amorphous B57H21N16Si6 at 2.625 g/cm³ | r2SCAN+rVV10 (remark: a learned potential made the glass) | Young's modulus (Y) 347 GPa | average coordination number Z 5.12 | mean bond length ⟨d⟩ 1.729 Å | per-atom formation energy -0.0992 eV per atom | scalar pressure 17 GPa
amorphous Mg14.1Si12.1B10.9Al3.2O59.6 | r2SCAN with HSE06's shift (remark: a learned potential made the glass) | calculated Tauc gap energy ET 6.35 eV | n at 633 nm 1.563
amorphous germanium-antimony-selenium (7 at.% Ge, 25 at.% Sb and 68 at.% Se) | r2SCAN+rVV10 (remark: a learned potential made the glass) | mass density 4.868 g/cm³ | Young's modulus (Y) 17.7 GPa | average coordination number Z 2.49 | mean bond length ⟨d⟩ 2.551 Å | per-atom formation energy -0.139 eV per atom
amorphous Si43.5Al40.5Sr16 oxide | r2SCAN (remark: a learned potential made the glass) | ΔE_form -3.086 eV per atom